Calculated properties

When Ti3MoC3N [Cm, No. 8] is calculated with PET-OMAD-S (machine-learned potential), the atomic volume is 9.8 Å³ per atom.